Calculated properties

DFT (LDA) gives polar orthorhombic (Pca21) Hf0.5Zr0.5O2 ((011) film at 0% biaxial strain, one quasi-random Hf16Zr16O64 cell, uniform polarization reversal with oxygen crossing the cation planes, through Pbcm) (remark: the same calculation in r2SCAN+rVV10 missed its lab check; real films switch at far lower fields) an ideal coercive field from the steepest point of the switching energy profile, forward of 16.6 MV/cm and an ideal coercive field from the steepest point of the switching energy profile, backward of 16.9 MV/cm.